DFT results

Crystal  System  Theory  Remark  Result
interstitial O near the interface of SiO2 on Si(110)  1.7 Å into the Si from interface 1, bonded to 2 Si at charge 0, bonded to 2 Si at charge -2  TASK  one site in one model; its rebonding leaves an atom further out short of a bond; the defect moves or rebonds away from this site; its depth differs with its charge; the same calculation in HSE06 missed its lab check  effective electron correlation energy, U_eff, of the defect in charge state -1 -3.11 eV
interstitial H near the interface of amorphous SiO2 on β-Ga2O3(010)  1.6 Å into the amorphous SiO2 from interface 2, bonded to 1 O at charge +1, bonded to 1 Ga at charge -1  DFT-r2SCAN  one site in one model; includes a wider rearrangement of the stack; the H stays a proton, with its electrons on the stack's own atoms; its depth differs with its charge; the same calculation in HSE06 missed its lab check  effective electron correlation energy, U_eff, of the defect in charge state 0 -2.02 eV
interface-adjacent H interstitial in the Al2O3/In0.5Ga0.5As(110) heterostructure  0.2 Å into the amorphous Al2O3 from interface 2, the lower (110) face of In0.5Ga0.5As against Al2O3, bonded to 1 As at charge +1, bonded to 1 Al + 1 Ga at charge -1  DFT-HSE06  one site in one model; includes a wider rearrangement of the stack; the H stays a proton, with its electrons on the stack's own atoms; this method missed its lab check  effective electron correlation energy, U_eff, of the defect in charge state 0 -1.12 eV
In-vacancy defect near the interface of pseudomorphically strained In0.5Ga0.5As on InP(001)  8.1-Å depth into In0.5Ga0.5As relative to interface 1, bonded to 4 As atoms  HISS  one site in one model; the defect moves or rebonds away from this site; the same calculation in HSE06 missed its lab check  effective electron correlation energy, U_eff, of the defect in charge state -1 0.30 eV
interstitial O defect in the near-interface region of a SiO2/4H-SiC(11-20) stack  depth of 0.8 Å in amorphous SiO2 from interface 1, 2 Si neighbor(s) in charge state 0, 2 Si neighbor(s) in charge state -2  DFT-r2SCAN  one site in one model; includes a wider rearrangement of the stack; its rebonding leaves an atom further out short of a bond; the defect moves or rebonds away from this site; not converged with the cell's size; its depth differs with its charge; the same calculation in HSE06 missed its lab check  effective electron correlation energy, U_eff, of the defect in charge state -1 0.14 eV
O_i point defect near the interface of a-Al2O3 on a-InGaZnO4  1.5 Å into the amorphous InGaZnO4 from interface 2, bonded to 1 In + 2 O at charge +2, bonded to 1 Al + 1 Ga + 1 In + 1 Zn at charge -2  DFT-HSE06  one site in one model; not converged with the cell's size; this method missed its lab check  effective electron correlation energy, U_eff, of the defect in charge state +1 0.96 eV
interstitial H near the interface of Al2O3 on Ge(001)  2.2 Å into the Ge from interface 2, the lower (001) face of Ge against Al2O3, bonded to 1 O at charge +1, bonded to 1 Ge at charge -1  DFT-HSE06  one site in one model; its depth differs with its charge; this method missed its lab check  effective electron correlation energy, U_eff, of the defect in charge state 0 -1.42 eV
O_i point defect near the interface of a-HfO2 on a-InGa3Zn2O8  charge-dependent bonding (+2: 2 Hf + 1 O, -2: 3 Hf), 3.4 Å within a-HfO2 from interface 2  DFT-r2SCAN  one site in one model; the defect moves or rebonds away from this site; its depth differs with its charge; the same calculation in HSE06 missed its lab check  effective electron correlation energy, U_eff, of the defect in charge state -1 -0.23 eV
V_O near the SiO2/relaxed Si0.5Ge0.5(001) interface  a-SiO2 side, 3.1 Å from interface 1, site with 2 Si nearest neighbors  TASK  one site in one model; not converged with the cell's size; the same calculation in HSE06 missed its lab check  effective electron correlation energy, U_eff, of the defect in charge state +1 -1.85 eV
oxygen vacancy near the HfO2/Ge(001) interface  0.4 Å into the amorphous HfO2 from interface 1, the upper (001) face of Ge against HfO2, at a site bonded to 2 Ge + 1 Hf  DFT-r2SCAN  one site in one model; includes a wider rearrangement of the stack; the same calculation in HSE06 missed its lab check  effective electron correlation energy, U_eff, of the defect in charge state -1 -0.42 eV
Ga_Hf near the a-HfO2/a-In3GaZn2O8 interface  a-HfO2 side, 2.0 Å from interface 2, site with 7 O nearest neighbors  DFT-HSE06  one site in one model; involves a charge at which the stack's own anions bond to each other; this method missed its lab check  effective electron correlation energy, U_eff, of the defect in charge state 0 -1.04 eV
an O vacancy near the interface of amorphous ZrO2 on amorphous SiO2  1.4 Å into the amorphous SiO2 from interface 2, at a site bonded to 2 Si + 1 Zr  DFT-r2SCAN  one site in one model; not converged with the cell's size; the same calculation in HSE06 missed its lab check  effective electron correlation energy, U_eff, of the defect in charge state 0 1.95 eV
interstitial O in non-crystalline Ga-Zn oxide of metal ratio Ga:Zn = 1:1  at a site where it rests at charge 0 as a peroxide ion, with O bonded to Zn at 1.96 Å, Zn at 2.07 Å, and O bonded to Zn at 2.03 Å, Zn at 2.16 Å, Zn at 2.19 Å, Zn at 2.42 Å  DFT-HSE06  a learned potential made the glass; not checked against measurements, and a related check on crystals missed; a single hole may be bound too weakly; one site in one model; may include the glass's own relaxation; a lower form of another sort isn't counted  U_eff -1.04 eV
O vacancy near the o-HfO2(100)/a-SiO2 interface  a-SiO2 side, 4.4 Å from interface 1, site with 2 Si nearest neighbors  DFT-HSE06  one site in one model; not converged with the cell's size; this method missed its lab check  effective electron correlation energy, U_eff, of the defect in charge state +1 -0.07 eV
Mo_Al near the a-Al2O3/a-InGa3Zn2O8 interface  a-InGa3Zn2O8 side, 0.0 Å from interface 1, site with 5 O nearest neighbors  TASK  one site in one model  effective electron correlation energy, U_eff, of the defect in charge state +2 1.11 eV
Mo on Al's site near the interface of amorphous Al2O3 on monolayer MoS2  2.9 Å into the amorphous Al2O3 from interface 1, at a site bonded to 4 O  r2SCAN+rVV10  one site in one model; not converged with the cell's size; the same calculation in HSE06 missed its lab check  effective electron correlation energy, U_eff, of the defect in charge state +2 1.44 eV
interstitial O in amorphous Ga-Zn oxide (Ga:Zn = 5:1)  mean over sites  HSE06 (relaxed in HSE06)  a learned potential made the glass; not checked against measurements, and a related check on crystals missed  U_eff -0.73 eV
H_i point defect near the interface of a-HfO2 on a-Al2O3  depth of 1.9 Å in amorphous Al2O3 from interface 1, 1 O neighbor(s) in charge state +1, 2 Al neighbor(s) in charge state -1  DFT-HSE06  one site in one model; the H stays a proton, with its electrons on the stack's own atoms; not converged with the cell's size; this method missed its lab check  effective electron correlation energy, U_eff, of the defect in charge state 0 -3.04 eV